[BEEF-vdW on rev-vdW-DF2 geometries] α-quartz SiO2(0001) with 9.7 geminal silanols per nm², ordered monolayer of the silanetriol C11H26O3Si (O-H* + R-Si(OH)3 → O-Si(OH)2R* + H2O, R = undecyl), 3.25 molecules per nm², 2 per cell (remark: not checked against measurements; the silanes aren't cross-linked; includes a rearrangement of the surface): reaction energy per molecule (from the uncoated surface and the gas, negative if favourable) = -0.92 eV
[BEEF-vdW on rev-vdW-DF2 geometries] bare Cu(100), ordered monolayer of the alkyne C6H10 (R-C≡CH → RCC* + ½ H2, R = butyl), 3.94 molecules per nm², 1 per cell (remark: not checked against measurements): reaction energy per molecule (from the uncoated surface and the gas, negative if favourable) = -0.71 eV, work function of the uncoated surface = 4.77 eV